First-principles data

- VNbC2 in P-6m2, -3% biaxial strain in the (0001) plane: r2SCAN near-Fermi-level density of states (DOS, window half-width ≈ 0.2 eV) 0.529 states/eV per atom, mean Fermi velocity ⟨v$_{F}$⟩ 3.637 10⁵ m/s, strain energy per atom 31.48 meV per atom, avg. in-plane stress (+ = tension) -17.67 GPa
- ordered MgS$_{0.25}$Se$_{0.5}$Te$_{0.25}$ in Cm, #8: BLYP (remark: doubtful) harmonic mean of the directional hole effective masses 0.728 mₑ
- LuGaO$_{3}$ in P6$_{3}$/mmc, #194, ε$_{biax}$ = -0.5% in the (0001) plane: PBEsol out-of-plane strain normal to (0001) 0.584 %
- TiSiN$_{2}$O in P2$_{1}$, #4: PET-OMat-S (machine-learned potential) atomic volume 14 A^3/atom
- BiAlO$_{3}$ in R3m, #160, ε$_{biax}$ = +2.4% in the (0001) plane: r2SCAN (remark: doubtful) d$_{min}$(Bi–first shell) 2.241 angstrom, maximum first-shell bond length around bismuth 2.241 angstrom
- ordered Zn$_{0.5}$Cd$_{0.5}$Ni$_{2}$O$_{4}$ in F$\bar{4}$3m, #216, without spin polarization: PBEsol a-axis lattice constant 8.304 angstrom, theoretical density 6.271 g/cm^3, mean NN distance 1.953 angstrom
- ordered InSe$_{0.75}$S$_{0.25}$ in P$\bar{6}$m2, #187: PBE+D3(BJ) harmonic mean of the directional hole effective masses 0.119 mₑ, energy measured from that of the P3m1 ordering with an unlike-pair fraction of 17% 0.033 meV per atom
- ZrHfCN in R3m, #160: PBE near-Fermi-level density of states (DOS, window half-width ≈ 0.2 eV) 0.238 states/eV per atom, mean Fermi velocity ⟨v$_{F}$⟩ 8.480 10⁵ m/s
- Sr$_{2}$BiNbO$_{6}$ in P4/mmm, #123, cell parameters taken from Sr$_{2}$InNbO$_{6}$: LDA near-Fermi-level density of states (DOS, window half-width ≈ 0.2 eV) 0.216 states/eV per atom
- GaP in R$\bar{3}$m, #166, ε$_{biax}$ = -1% in the (11$\bar{2}$0) plane: PBE+D4 calculated E$_{gap}$ 0.8 eV; vs experiment: GaP (F-43m): band gap 2.24 eV (p-type)
- NiCu$_{2}$Al in P2/m, #10, ε$_{biax}$ = +1% in the (001) plane: LDA near-Fermi-level density of states (DOS, window half-width ≈ 0.2 eV) 0.453 states/eV per atom, mean Fermi velocity ⟨v$_{F}$⟩ 5.299 10⁵ m/s
- PbBi2TiO6 in Pmm2: SevenNet-0 (machine-learned potential) frequency of the lowest Γ-point optical mode (negative values denote imaginary frequencies) -179.1 cm^-1